First-principles data

LuGaPAs [Pmm2, no. 25], -0.8% isotropic strain within the (010) plane / PBE / energy difference ΔE with respect to the unstrained lattice 1.077 meV per atom / average in-plane normal stress (+ tensile, − compressive) -0.797 GPa
InGaZnO4 [R3m, no. 160], -1.5% strain along the [0001] axis, no transverse cell relaxation / PBEsol / energy difference ΔE with respect to the unstrained lattice 2.356 meV per atom / uniaxial tensile stress (negative in compression) -3.991 GPa
zinc-blende ZnS [F-43m], +1.6% uniaxial strain along [111] / PBEsol / energy difference ΔE with respect to the unstrained lattice 1.708 meV per atom / uniaxial tensile stress (negative in compression) 1.938 GPa
BaSrAl8 [Cmmm], +1.6% uniaxial strain along [100], other dimensions held / SevenNet-0 (machine-learned potential) / energy difference ΔE with respect to the unstrained lattice 1.012 meV per atom / uniaxial tensile stress (negative in compression) 0.867 GPa
Sr2HfZrO6 [I4/m], -1% biaxial strain in the (001) plane / CHGNet 0.3.0 (machine-learned potential) / energy difference ΔE with respect to the unstrained lattice 2.090 meV per atom / average in-plane normal stress (+ tensile, − compressive) -2.461 GPa
ordered In0.75Al0.25N [C2/m, no. 12], +2% strain along the [001] axis, no transverse cell relaxation / PET-OMAD-S (machine-learned potential) / energy difference ΔE with respect to the unstrained lattice 3.704 meV per atom / uniaxial tensile stress (negative in compression) 4.887 GPa
ordered Ta0.25Nb0.75N [P-6m2, no. 187], +0.75% isotropic strain within the (0001) plane / PBE / energy difference ΔE with respect to the unstrained lattice 2.747 meV per atom / average in-plane normal stress (+ tensile, − compressive) 5.332 GPa
W4Se5Te3 [Cm], +1.5% uniaxial strain along [001], other dimensions held / MACE-MPA-0+D3(BJ) (machine-learned potential) / energy difference ΔE with respect to the unstrained lattice 2.606 meV per atom / uniaxial tensile stress (negative in compression) 2.496 GPa